{"compound": "reaction Pt(CH3)3(Cp)* + O* → Pt(CH2)(CH3)2(Cp)* + OH* on Pt(111)", "method": "harmonic transition-state theory on RPBE//rev-vdW-DF2", "remark": "an adsorbate's ring lies on the surface, and has nearly left its metal", "log10 of the backward rate constant in s⁻¹ (300 °C, per site at unit coverages)": -0.5}
{"compound": "GaP (F-43m) with Te on 3.12% of the P sites (7.7×10²⁰ cm⁻³)", "system": "periodic array of neutral dopants, at the undoped r2SCAN lattice, no spin-orbit coupling", "method": "r2SCAN", "remark": "not checked against measurements; the sampled k-points may miss some valleys", "Fermi level above the conduction band edge (undoped host with as many electrons in jellium) [eV]": 0.216}